DFT results

Crystal; Symmetry; Method; Remark; Energy of mixing from Y2AsBr3 and In2AsBr3 in the P4/mmm structure [meV/atom]
orthorhombic As2 Br6 In3 Y1; Fmmm; PBEsol; doubtful: the cell and its end members may not have kept one structure; 3.945